Calculated properties

## amorphous In-Ga oxide (In:Ga = 1:2), O atom (bonded to 3 Ga; 2.59 Å from the defect) at interstitial H (charge -1; as a hydroxyl; nearest metals Ga at 2.4 Å, Ga at 2.5 Å, Ga at 2.6 Å, Ga at 2.6 Å and In at 2.8 Å)
LAK on r2SCAN geometries results
remark: such values missed their lab check; a learned potential made the glass; metals trap two of the electrons, and in HSE06 such forms are almost never as stable as charge +1; includes a lasting rearrangement of the glass
¹⁷O quadrupolar coupling constant C_Q: 5.26 MHz